{"compound": "Sr2Ca2Mg2P2BiSb", "space_group": "Cm, #8", "method": "r2SCAN+D3(BJ)-ATM+SOC", "mixing energy relative to SrCaMgPSb and SrCaMgPBi in the Cmc21 structure [meV per atom]": 0.708}